monoclinic C<sub>16</sub>H<sub>19</sub>NO<sub>4</sub> [P2<sub>1</sub>, monoclinic] | r2SCAN+rVV10 | per-atom electron population of the occupied C(2p) states 2.8 | barycentre of the filled part of the C 2p band referenced to the valence band edge E<sub>v</sub> -5.21 eV | per-atom electron population of the occupied H(1s) states 0.6 | barycentre of the filled part of the H 1s band referenced to the valence band edge E<sub>v</sub> -5.40 eV | per-atom electron population of the occupied O(2p) states 4.3 | barycentre of the filled part of the O 2p band referenced to the valence band edge E<sub>v</sub> -4.94 eV
Ba2CaIrO6 [Fm-3m] | r2SCAN | per-atom electron population of the occupied Ba(5p) states 5.9 | barycentre of the filled part of the Ba 5p band referenced to the valence band edge E<sub>v</sub> -11.48 eV | per-atom electron population of the occupied Ir(5d) states 6.0 | barycentre of the filled part of the Ir 5d band referenced to the valence band edge E<sub>v</sub> -5.13 eV | per-atom electron population of the occupied O(2p) states 5.1 | barycentre of the filled part of the O 2p band referenced to the valence band edge E<sub>v</sub> -2.64 eV
monoclinic K<sub>2</sub>NpPuS<sub>4</sub> [P2/m, monoclinic] | r2SCAN+rVV10 | per-atom electron population of the occupied Pu(5f) states 5.3 | barycentre of the filled part of the Pu 5f band referenced to the valence band edge E<sub>v</sub> -1.07 eV | per-atom electron population of the occupied S(3p) states 4.7 | barycentre of the filled part of the S 3p band referenced to the valence band edge E<sub>v</sub> -3.31 eV
black ZnP<sub>2</sub> | r2SCAN | per-atom electron population of the occupied Zn(3d) states 10 | barycentre of the filled part of the Zn 3d band referenced to the valence band edge E<sub>v</sub> -7.32 eV | per-atom electron population of the occupied P(3p) states 3.8 | barycentre of the filled part of the P 3p band referenced to the valence band edge E<sub>v</sub> -4.06 eV
Sc4SnSbO [Cmcm] | r2SCAN | per-atom electron population of the occupied Sb(5s) states 1.5 | occupied Sb 5s band centre relative to E<sub>F</sub> -10.34 eV | per-atom electron population of the occupied Sb(5p) states 4.0 | occupied Sb 5p band centre relative to E<sub>F</sub> -3.49 eV | per-atom electron population of the occupied O(2p) states 4.9 | occupied O 2p band centre relative to E<sub>F</sub> -6.63 eV
triclinic C<sub>18</sub>H<sub>24</sub>CuN<sub>6</sub>O<sub>10</sub> [P-1, triclinic] | r2SCAN+rVV10 | per-atom electron population of the occupied C(2p) states 2.6 | barycentre of the filled part of the C 2p band referenced to the valence band edge E<sub>v</sub> -5.25 eV | per-atom electron population of the occupied O(2p) states 4.9 | barycentre of the filled part of the O 2p band referenced to the valence band edge E<sub>v</sub> -3.83 eV
tetragonal LaC2 [I4/mmm] | r2SCAN | per-atom electron population of the occupied La(5d) states 1.7 | occupied La 5d band centre relative to E<sub>F</sub> -3.64 eV | per-atom electron population of the occupied La(4f) states 0.2 | occupied La 4f band centre relative to E<sub>F</sub> -2.72 eV | per-atom electron population of the occupied C(2p) states 3.0 | occupied C 2p band centre relative to E<sub>F</sub> -4.46 eV
C8H24Cl2N2O [C2/c] | r2SCAN+rVV10 | per-atom electron population of the occupied N(2p) states 4.0 | barycentre of the filled part of the N 2p band referenced to the valence band edge E<sub>v</sub> -6.84 eV | per-atom electron population of the occupied Cl(3p) states 5.7 | barycentre of the filled part of the Cl 3p band referenced to the valence band edge E<sub>v</sub> -0.37 eV
rhombohedral Cs<sub>2</sub>KSc<sub>3</sub>F<sub>12</sub> [R-3m, rhombohedral] | r2SCAN | per-atom electron population of the occupied F(2p) states 5.6 | barycentre of the filled part of the F 2p band referenced to the valence band edge E<sub>v</sub> -1.20 eV
tetragonal Tl<sub>2</sub>BeSiTe<sub>4</sub> [I-42m, tetragonal] | r2SCAN+rVV10 | per-atom electron population of the occupied Te(5p) states 4.2 | barycentre of the filled part of the Te 5p band referenced to the valence band edge E<sub>v</sub> -2.16 eV
hexagonal Zr<sub>3</sub>CoAl<sub>3</sub>Ge<sub>2</sub> [P-62m, hexagonal] | r2SCAN | per-atom electron population of the occupied Zr(4d) states 3.2 | occupied Zr 4d band centre relative to E<sub>F</sub> -2.52 eV | per-atom electron population of the occupied Co(3d) states 7.9 | occupied Co 3d band centre relative to E<sub>F</sub> -2.26 eV | per-atom electron population of the occupied Al(3p) states 2.2 | occupied Al 3p band centre relative to E<sub>F</sub> -3.96 eV
cubic La<sub>12</sub>Ni<sub>6</sub>Ag [Im-3, cubic] | r2SCAN | per-atom electron population of the occupied La(5d) states 2.3 | occupied La 5d band centre relative to E<sub>F</sub> -1.57 eV | per-atom electron population of the occupied La(4f) states 0.2 | occupied La 4f band centre relative to E<sub>F</sub> -1.44 eV | per-atom electron population of the occupied Ni(3d) states 8.8 | occupied Ni 3d band centre relative to E<sub>F</sub> -2.13 eV
monoclinic ScZrCo [Cm, monoclinic] | r2SCAN | per-atom electron population of the occupied Sc(3d) states 1.9 | occupied Sc 3d band centre relative to E<sub>F</sub> -1.56 eV | per-atom electron population of the occupied Zr(4d) states 3.2 | occupied Zr 4d band centre relative to E<sub>F</sub> -1.77 eV | per-atom electron population of the occupied Co(3d) states 7.9 | occupied Co 3d band centre relative to E<sub>F</sub> -2.08 eV
Ca5Sn3O [I4/mcm] | r2SCAN | per-atom electron population of the occupied Sn(5s) states 1.7 | occupied Sn 5s band centre relative to E<sub>F</sub> -6.66 eV | per-atom electron population of the occupied Sn(5p) states 3.9 | occupied Sn 5p band centre relative to E<sub>F</sub> -1.19 eV | per-atom electron population of the occupied O(2p) states 5.4 | occupied O 2p band centre relative to E<sub>F</sub> -3.65 eV
tetragonal Ti<sub>3</sub>Ni<sub>4</sub>Ga [P4/mmm, tetragonal] | r2SCAN | per-atom electron population of the occupied Ti(3d) states 2.9 | occupied Ti 3d band centre relative to E<sub>F</sub> -2.50 eV | per-atom electron population of the occupied Ni(3d) states 8.8 | occupied Ni 3d band centre relative to E<sub>F</sub> -2.49 eV | per-atom electron population of the occupied Ga(4s) states 1.3 | occupied Ga 4s band centre relative to E<sub>F</sub> -7.59 eV
tetragonal LaAuZnAl<sub>2</sub> [I-4m2, tetragonal] | r2SCAN | per-atom electron population of the occupied La(5d) states 2.3 | occupied La 5d band centre relative to E<sub>F</sub> -2.02 eV | per-atom electron population of the occupied La(4f) states 0.1 | occupied La 4f band centre relative to E<sub>F</sub> -1.66 eV | per-atom electron population of the occupied Au(5d) states 9.6 | occupied Au 5d band centre relative to E<sub>F</sub> -5.24 eV
C2H7CuNO6P2 [P21/c] | r2SCAN+rVV10 | per-atom electron population of the occupied C(2p) states 3.2 | barycentre of the filled part of the C 2p band referenced to the valence band edge E<sub>v</sub> -5.35 eV | per-atom electron population of the occupied P(3p) states 1.3 | barycentre of the filled part of the P 3p band referenced to the valence band edge E<sub>v</sub> -6.03 eV | per-atom electron population of the occupied O(2p) states 5.0 | barycentre of the filled part of the O 2p band referenced to the valence band edge E<sub>v</sub> -3.84 eV
PbBiO2At [I4mm] | r2SCAN | per-atom electron population of the occupied Bi(6p) states 1.5 | barycentre of the filled part of the Bi 6p band referenced to the valence band edge E<sub>v</sub> -4.01 eV | per-atom electron population of the occupied O(2p) states 4.9 | barycentre of the filled part of the O 2p band referenced to the valence band edge E<sub>v</sub> -3.24 eV | per-atom electron population of the occupied At(6p) states 5.4 | barycentre of the filled part of the At 6p band referenced to the valence band edge E<sub>v</sub> -1.52 eV
tetragonal BaBi<sub>4</sub>O<sub>6</sub>Br<sub>2</sub> [I4/mmm, tetragonal] | r2SCAN+rVV10 | per-atom electron population of the occupied O(2p) states 5.0 | occupied O 2p band centre relative to E<sub>F</sub> -3.04 eV | per-atom electron population of the occupied Br(4p) states 5.4 | occupied Br 4p band centre relative to E<sub>F</sub> -3.97 eV
monoclinic BaNd<sub>2</sub>Mo<sub>4</sub>O<sub>16</sub> [C2/c, monoclinic] | r2SCAN | per-atom electron population of the occupied Ba(5p) states 5.9 | barycentre of the filled part of the Ba 5p band referenced to the valence band edge E<sub>v</sub> -9.79 eV | per-atom electron population of the occupied Nd(5d) states 1.1 | barycentre of the filled part of the Nd 5d band referenced to the valence band edge E<sub>v</sub> -3.01 eV | per-atom electron population of the occupied Mo(4d) states 3.4 | barycentre of the filled part of the Mo 4d band referenced to the valence band edge E<sub>v</sub> -3.75 eV
tetragonal CaAuIn<sub>6</sub> [P4/mmm, tetragonal] | r2SCAN | per-atom electron population of the occupied Au(5d) states 9.5 | occupied Au 5d band centre relative to E<sub>F</sub> -5.47 eV | per-atom electron population of the occupied In(5s) states 1.1 | occupied In 5s band centre relative to E<sub>F</sub> -5.90 eV | per-atom electron population of the occupied In(5p) states 2.2 | occupied In 5p band centre relative to E<sub>F</sub> -3.37 eV
tetragonal CaPt<sub>2</sub>Au<sub>4</sub> [I4/mmm, tetragonal] | r2SCAN | per-atom electron population of the occupied Pt(5d) states 9.2 | occupied Pt 5d band centre relative to E<sub>F</sub> -2.72 eV | per-atom electron population of the occupied Au(5d) states 9.8 | occupied Au 5d band centre relative to E<sub>F</sub> -4.42 eV
YNi3Rh2 [Cmmm] | r2SCAN | per-atom electron population of the occupied Y(4d) states 2.1 | occupied Y 4d band centre relative to E<sub>F</sub> -2.63 eV | per-atom electron population of the occupied Ni(3d) states 8.8 | occupied Ni 3d band centre relative to E<sub>F</sub> -1.88 eV | per-atom electron population of the occupied Rh(4d) states 8.4 | occupied Rh 4d band centre relative to E<sub>F</sub> -2.76 eV
rhombohedral Na<sub>4</sub>Pa<sub>3</sub>UN<sub>8</sub> [R-3m, rhombohedral] | r2SCAN | per-atom electron population of the occupied Pa(6d) states 1.9 | barycentre of the filled part of the Pa 6d band referenced to the valence band edge E<sub>v</sub> -3.47 eV | per-atom electron population of the occupied Pa(5f) states 1.5 | barycentre of the filled part of the Pa 5f band referenced to the valence band edge E<sub>v</sub> -2.23 eV | per-atom electron population of the occupied U(6d) states 1.8 | barycentre of the filled part of the U 6d band referenced to the valence band edge E<sub>v</sub> -3.43 eV
rhombohedral MgGa<sub>2</sub>HfO<sub>6</sub> [R3, rhombohedral] | r2SCAN | per-atom electron population of the occupied O(2p) states 5.0 | barycentre of the filled part of the O 2p band referenced to the valence band edge E<sub>v</sub> -1.86 eV
orthorhombic Ca<sub>2</sub>Au<sub>3</sub>Ge [Pmm2, orthorhombic] | r2SCAN | per-atom electron population of the occupied Au(5d) states 9.8 | occupied Au 5d band centre relative to E<sub>F</sub> -4.68 eV | per-atom electron population of the occupied Ge(4s) states 1.7 | occupied Ge 4s band centre relative to E<sub>F</sub> -8.60 eV | per-atom electron population of the occupied Ge(4p) states 3.5 | occupied Ge 4p band centre relative to E<sub>F</sub> -2.76 eV
RbNbNiS3 [P21/m] | r2SCAN | per-atom electron population of the occupied Rb(4p) states 6.0 | occupied Rb 4p band centre relative to E<sub>F</sub> -12.10 eV | per-atom electron population of the occupied Ni(3d) states 8.8 | occupied Ni 3d band centre relative to E<sub>F</sub> -2.21 eV | per-atom electron population of the occupied Nb(4d) states 4.0 | per-atom electron population of the occupied S(3p) states 4.7
ScNb2Si2 [P4/mbm] | r2SCAN | per-atom electron population of the occupied Sc(3d) states 1.9 | occupied Sc 3d band centre relative to E<sub>F</sub> -1.62 eV | per-atom electron population of the occupied Nb(4d) states 4.5 | occupied Nb 4d band centre relative to E<sub>F</sub> -2.10 eV | per-atom electron population of the occupied Si(3p) states 2.8 | occupied Si 3p band centre relative to E<sub>F</sub> -3.43 eV
rhombohedral ordered Ba<sub>0.75</sub>Ca<sub>0.25</sub>Pt<sub>2</sub> [R3m, rhombohedral] | r2SCAN | per-atom electron population of the occupied Ba(5p) states 5.9 | occupied Ba 5p band centre relative to E<sub>F</sub> -13.50 eV | per-atom electron population of the occupied Pt(5d) states 9.2 | occupied Pt 5d band centre relative to E<sub>F</sub> -3.09 eV
monoclinic CaV<sub>4</sub>O<sub>8</sub> [C2/m, monoclinic] | r2SCAN+U | per-atom electron population of the occupied V(3d) states 3.0 | barycentre of the filled part of the V 3d band referenced to the valence band edge E<sub>v</sub> -3.49 eV | per-atom electron population of the occupied O(2p) states 5.0 | barycentre of the filled part of the O 2p band referenced to the valence band edge E<sub>v</sub> -4.52 eV
trigonal AgCu(BF<sub>4</sub>)<sub>2</sub> [P-3m1, trigonal] | r2SCAN | per-atom electron population of the occupied Ag(4d) states 10 | barycentre of the filled part of the Ag 4d band referenced to the valence band edge E<sub>v</sub> -3.30 eV | per-atom electron population of the occupied Cu(3d) states 10 | barycentre of the filled part of the Cu 3d band referenced to the valence band edge E<sub>v</sub> -0.25 eV | per-atom electron population of the occupied B(2p) states 0.8 | barycentre of the filled part of the B 2p band referenced to the valence band edge E<sub>v</sub> -9.60 eV
monoclinic Ag<sub>5</sub>Zn<sub>2</sub>Al<sub>5</sub> [C2/m, monoclinic] | r2SCAN | per-atom electron population of the occupied Ag(4d) states 9.8 | occupied Ag 4d band centre relative to E<sub>F</sub> -5.78 eV | per-atom electron population of the occupied Zn(3d) states 10 | occupied Zn 3d band centre relative to E<sub>F</sub> -8.00 eV | per-atom electron population of the occupied Al(3p) states 2.5 | occupied Al 3p band centre relative to E<sub>F</sub> -4.39 eV